Simulation summary

silver orthoborate (Ag₃BO₃) (R-3c, #167) was studied in mBJ, where its calculated energy band gap equals 1.72 eV.
Within GGA-PBEsol, Co₅NiGe₃Si₃ (Imm2, #44) is found to have a unit-cell edge length a of 3.989 Å, a b of 12.03 Å, a lattice parameter c of 5.635 Å, a density ρ of 8.048 g/cc and an average nearest-neighbour interatomic distance of 2.426 Å.
CoNi₂RhAl₄ (Fmm2, #42) was studied in GGA-PBE, where its magnetization M equals 0.08 Bohr magnetons per atom.
copper cobaltite (CuCo₂O₄) (R3m, #160) (+1% uniaxial strain parallel to [0001]) was studied in GGA-PBEsol, where its unit-cell edge length a equals 5.627 Å, its lattice parameter c equals 14.25 Å, its density ρ equals 6.258 g/cc, its average nearest-neighbour interatomic distance equals 1.890 Å, its shortest bond length from Cu to its first coordination sphere equals 1.926 Å and its longest Cu–neighbour distance in the first coordination sphere equals 2.005 Å.